Compound  Case  Functional  Remark  Log10 of the total one-step unimolecular decomposition rate in s⁻¹ (100 °C)  Log10 of the total one-step unimolecular decomposition rate in s⁻¹ (200 °C)  Log10 of the total one-step unimolecular decomposition rate in s⁻¹ (300 °C)  Log10 of the total one-step unimolecular decomposition rate in s⁻¹ (400 °C)  Temperature at which the total one-step unimolecular decomposition rate reaches 0.01 s⁻¹ [°C]
gaseous CH3CH2NH2  at 10 Pa with 100 Pa N₂ as the bath gas  unimolecular rate theory on ωB97M-V//PBE0-D3(BJ)  this method missed its lab check on main-group rates  -26.2  -17.8  -12.2  -8.0  625